Simulation summary

When Ga₂AlAs₃ (space group C222, #21) is calculated with DFT (PBE), the electron effective mass is 0.04 m₀.
We ran GLLB-SC on Ag₆BiSbSe₆ (space group R3, #146) and found that its electron effective mass is 0.42 m₀.
We ran DFT (r2SCAN) on Si₅GeN₈ (space group Pm, #6) ((001) biaxial strain, ε = +3%) and found that its electron effective mass is 0.45 m₀.
Experimentally, SnO2 (P42/mnm) has an electron mass of 0.3 m_e (density-of-states). We ran LDA+U on SnO2 (space group P3221) and found that its electron effective mass is 0.36 m₀.